Simulation summary

At the r2SCAN ΔSCF on r2SCAN+rVV10 geometries level, a surface Al atom (bonded to 5 O; 1.6 Å below the adsorbate-free surface's top heavy atom) beside reacted NbCl5 (split into Cl4Nb (on Al and O) and Cl (on Al)) on clean (0001)-oriented α-Al2O3 surface (surface concentration Γ = 0.73 nm⁻²) (remark: its lab check passed, but had no case like this; other products may be lower) shows an Al 2p3/2 binding energy shift relative to the substrate peak of 0.65 eV, an Al 2p3/2 CLS in the initial-state approximation, relative to the substrate peak of 0.65 eV and a final-state contribution to the Al 2p3/2 core-level shift relative to the substrate peak of 0.00 eV.